DFT results

When Ni2CoTi6 [No. 38] is calculated with r2SCAN, the plasma energy ħω_p is 2.23 eV, the rms electron group velocity at E_F is 2.24 ×10⁵ m/s, the resistivity–mean free path product (ρλ) is 24.5 ×10⁻¹⁶ Ω m², the minimum plasma frequency is 2.03 eV, the maximum plasma frequency is 2.34 eV and the resistivity–mean free path product along the best axis is 23.0 ×10⁻¹⁶ Ω m².
We ran r2SCAN on MnTa2B2 [No. 71] and found that its Re ε_r at 633 nm wavelength is 0.58 and its absorptive part ε_2 of the complex permittivity for 633 nm light is 22.
When Au9Ag2Pt [No. 123] is calculated with r2SCAN, the g(E_F) is 0.24 per eV per atom.
We ran r2SCAN on InCuCa2 [No. 123] (remark: metallic, and in good metals electrons carry most of the heat) and found that its ratio of bulk modulus to shear modulus is 1.75, its v_l is 4.04 km s⁻¹, its speed of sound (transverse waves) is 2.30 km s⁻¹, its average sound velocity is 2.56 km s⁻¹, its Debye temperature is 260 K and its glass limit of κ_lat is 0.56 W m-1 K-1.
We ran r2SCAN+rVV10 shifted to the HSE06 gap on ordered SnSe0.75S0.25 [No. 31] and found that its refractive index for 589 nm light polarised parallel to the a-axis is 5.45, its index of refraction for b-polarized light (589 nm) is 4.64 and its refractive index n in the crystallographic c direction at λ = 589 nm is 5.22.
When GaLaSrGe [No. 38] is calculated with r2SCAN, the N_4p(E_F) of Ge in states/(eV·Ge atom) is 0.059.
When C8H5NiS3Se2 [No. 4] is calculated with r2SCAN+rVV10, the average QTAIM charge of Ni is 0.59 e, the average QTAIM charge of C is -0.26 e, the average QTAIM charge of H is 0.11 e, the average QTAIM charge of Se is 0.06 e and the average QTAIM charge of S is 0.27 e.
When BaLa4Si3O13 [P63] is calculated with r2SCAN, the ratio of bulk modulus to shear modulus is 2.26, the v_l is 5.98 km s⁻¹, the speed of sound (transverse waves) is 3.16 km s⁻¹, the average sound velocity is 3.53 km s⁻¹, the Debye temperature is 431 K and the glass limit of κ_lat is 1.2 W m-1 K-1.
When AuCs3F7 [No. 127] is calculated with r2SCAN, the mean atomic volume is 20.9 Å^3/atom.
When BaMn(CO3)2 [R-3] is calculated with r2SCAN+U, the ratio of bulk modulus to shear modulus is 2.82, the v_l is 5.18 km s⁻¹, the speed of sound (transverse waves) is 2.54 km s⁻¹, the average sound velocity is 2.85 km s⁻¹, the Debye temperature is 361 K and the glass limit of κ_lat is 1.0 W m-1 K-1.
We ran r2SCAN on SnGaPd [No. 62] and found that its minimum Pd–Ga interatomic distance is 2.57 angstrom and its minimum Pd–Sn interatomic distance is 2.72 angstrom.
When Mo2TlKO8 [No. 164] is calculated with r2SCAN shifted to the HSE06 gap, the real part of the refractive index at 589 nm with the electric field perpendicular to c is 1.89 and the refractive index n in the crystallographic c direction at λ = 589 nm is 1.93.